First-principles data

At the PET-OMAD-S (machine-learned potential) level, MgLa2Li3Al4 (space group P-4m2) (on the lattice of MgLa2Zn3Al4) shows a K0 of 54 GPa.
At the DFT (r2SCAN) level, Ba4SiCl4 (space group C2/m) (remark: doubtful: it includes the strain energy of another functional's geometry) shows a ΔEf of -2.06 eV atom⁻¹.
At the DFT (r2SCAN) level, UBi2O6 (space group #164) ((0001)-plane biaxial strain: +1.5%) shows an ε⊥ (normal to the (0001) plane) of -1.517 %.
In experiments on unstrained Ne (solid, Fm-3m), the exciton binding energy is 4.1 eV (single crystal, n=1 Frenkel exciton). According to HSE06+BSE, Ne (space group #229) ((001)-plane biaxial strain: +2%) has a binding energy of the first direct exciton of 3.930 eV, a lowest bright exciton energy of 10.76 eV and a real part of the complex refractive index at 589 nm with excitonic effects of 1.164.
According to PET-OMAD-S (machine-learned potential), SrAg4Sn (space group #216) has an atomic volume of 20.7 Å³ per atom.
According to HSE06+D3, 1T-PtS2 (space group #164) ([1-100], [0001] shear strain component = +2.25%) has a calculated minimum vertical band gap of 1.657 eV, an E_strain of 0.622 meV atom⁻¹ and a τ of 0.469 GPa.
According to PBEsol+D3, MgHg5S6 (space group C222) has an atomic volume of 24.3 Å³ per atom.
At the B3PW91 level, SbS (space group #15) (external pressure of 3 GPa) shows a calculated Eg of 1.11 eV.